{"compound": "tetragonal MoWO6", "space_group": "P4mm, no. 99", "method": "DFT-PBEsol", "remark": "doubtful: the cell and its end members may not have kept one structure", "energy of mixing ΔE_mix (reference states: WO3 and MoO3, both in space group P4/nmm) [meV/atom]": 3.287}